[PET-MAD-S 1.6 (machine-learned potential)] TiRh₄Zn₂Al (P4/mmm, no. 123): shear modulus (VRH average) = 91.82 GPa, VRH Young's modulus = 234.8 GPa, elastic stiffness coefficient c11 = 305.5 GPa, elastic stiffness coefficient c12 = 92.66 GPa, elastic stiffness coefficient c13 = 128.7 GPa, elastic stiffness coefficient c33 = 279.7 GPa
[DFT-PBEsol] Ir₂SiGeP₂ (Pm, no. 6), 2 + 2 superlattice: shear modulus (VRH average) = 121.5 GPa, VRH Young's modulus = 302.3 GPa, VRH Poisson's ratio = 0.244, polycrystalline longitudinal sound velocity = 6.031 km/s, vt (polycrystal) = 3.509 km/s, elastic-constant Debye temperature TD = 466.4 K
[PET-OMAD-S (machine-learned potential)] NbVReMoB4 (Cm), 1 + 1 superlattice: shear modulus (VRH average) = 173.2 GPa, VRH Young's modulus = 429.5 GPa, highest zone-center phonon frequency of the computed cell = 782.5 cm⁻¹, VRH Poisson's ratio = 0.240, polycrystalline longitudinal sound velocity = 7.205 km/s, vt (polycrystal) = 4.216 km/s
[MACE-MPA-0 (machine-learned potential)] Zr3Ta3AlIr (R32), 2 + 2 superlattice: shear modulus (VRH average) = 54.01 GPa, VRH Young's modulus = 144.8 GPa, elastic stiffness coefficient c11 = 221.0 GPa, elastic stiffness coefficient c12 = 110.4 GPa, elastic stiffness coefficient c13 = 126.2 GPa, elastic stiffness coefficient c33 = 198.3 GPa